## α-cristobalite SiO2(101) with 4.9 single silanols per nm², band of the symmetric C-H stretch of CH3 bonded to N (2 modes per cell) at the reacting site after the step O-SiMe3* + Sn(NMe2)4 → O-Sn(NMe2)3* + SiMe3(NMe2) (earlier: SiMe3(NMe2) binds at O-H and loses NMe2 as HNMe2), 1.6 nm² cell
PBEsol results
remark: the product may have lower forms
mean length of the stretching bonds: 1.109 Å